Calculated properties

Ge(111), with one H on each top Ge atom, etch step (*Ge)SiH2F + HCl(g) → *GeH + SiH2ClF(g) (HCl breaking the last Si-Ge back bond), 1.25 nm² cell / r²SCAN+rVV10 / length of the new Ge-H bond in the product: 1.54 Å